DFT results

r2SCAN+rVV10 gives a rearranged form of fluorinated α-Al2O3(1-102), with terminal F and bridging F, after adsorbing 4.9 HF per nm² (1.22 nm² cell) (remark: a rebuilt layer, which a real surface needn't reach; from a provisional projection) a pre-modification ⟨ICOHP(O–Al)⟩ over unbroken backbonds of outward-displaced surface O coordinated by 2 added H of -5.44 eV and an ICOHP on the modified surface averaged over the intact backbonds to Al neighbors of a raised surface O bearing 2 added H of -4.98 eV. HISS gives interstitial H in a non-crystalline In-Ga-Sn mixed oxide (In:Ga:Sn = 4:1:1 by moles of metal) (sample #3, 155 atoms) (remark: a learned potential made the glass; not checked against measurements) a position of the (+1/-1) defect level below the bottom of the conduction band (energetically most favourable site for each charge, hydride centres only at -1) of -1.04 eV and an energy of the conduction band minimum relative to the (+1/-1) transition level, between each charge state's most favourable site of -0.40 eV. LC-ωPBE-D3(BJ)/SMD//B3LYP-D4 gives Ga(OH)₂(H₂O)–AsH₂ + H₃O⁺(aq) (Ga–As acid hydrolysis, GaAs cluster model) (2 additional explicit water molecules, 1 M etchant, hydrolysis) (remark: this method missed its lab check; includes the metal's uptake of water; the metal may hold too few waters) a free energy of the intermediate with respect to the isolated reactants at 25 °C (bond unbroken, no new group on the metal center except water) of -7.2 kJ mol⁻¹ and a free energy of the product complex with respect to the isolated reactants at 25 °C of -5.5 kJ mol⁻¹. DD-PBE0 on r2SCAN geometries predicts that a single interstitial Ca atom in a-Si₂N₂O (defect charge 0, energetically preferred site of each cell, arithmetic mean over cells) (remark: not checked against measurements; a learned potential made the glass; the guest binds to a flaw of the glass in some cells; the glass settled further in some cells) has a solution energy relative to a free Ca atom of -3.99 eV.